DFT results

- orthorhombic BaMg$_{2}$O$_{3}$ (space group Immm, #71), (100) surface plane, t$_{film}$ = 8.9 Å: DFT-HSE06 electron affinity 1.5 eV
- hexagonal CaO (space group P6$_{3}$/mmc, #194), (11$\bar{2}$0) surface plane, t$_{film}$ = 9.9 Å: DFT-r2SCAN electron affinity 1.1 eV [expt.: CaO (Fm-3m): electron affinity = 1 eV]
- orthorhombic Rb$_{2}$NiSb$_{2}$ (space group Cmcm, #63), (100) surface plane, t$_{film}$ = 7.3 Å: DFT-HSE06 electron affinity 1.6 eV
- LiCl, (110) film, about 12 Å thick, with Ag for the outermost Li: DFT-PBEsol electron affinity 4.0 eV
- Ta2VO6 (space group P42/mnm), (100) surface, 7.1 Å film: r2SCAN+rVV10 (remark: not the ground state) electron affinity 4.6 eV
- tetragonal Cs$_{2}$SeF$_{4}$Cl$_{2}$ (space group I4/m, #87), (101) surface plane, t$_{film}$ = 11.6 Å: DFT-HSE06 electron affinity 2.7 eV
- orthorhombic SrSnO$_{3}$ (space group Pnma, #62), (001) surface plane, t$_{film}$ = 11.4 Å: HSE12s electron affinity 4.0 eV
- CsO (space group Cmce), (110) surface, 13.3 Å film: DFT (LDA) electron affinity 1.1 eV
- rhombohedral Ba$_{2}$PI (space group R$\bar{3}$m, #166), (11$\bar{2}$0) surface plane, t$_{film}$ = 4.7 Å: vdW-DF-C09 electron affinity 0.7 eV
- orthorhombic MgZn$_{2}$S$_{2}$Te (space group Imm2, #44), (100) surface plane, t$_{film}$ = 8.0 Å: DFT (LDA) electron affinity 3.6 eV
- trigonal SiBiTe$_{3}$ (space group P$\bar{3}$1m, #162), two-dimensional crystal, 1 monolayer: r2SCAN+D3(BJ) electron affinity 3.8 eV
- tetragonal RbSrSb (space group P4/nmm, #129), (100) surface plane, t$_{film}$ = 8.4 Å: DFT (LDA) electron affinity 3.0 eV